Calculated properties

r2SCAN+rVV10 gives barium oxide chloride (P63mc) (evaluated at temperature T = 300 K) a frequency below which heat is carried (50%) of 26 cm-1 and a frequency below which heat is carried (90%) of 92 cm-1.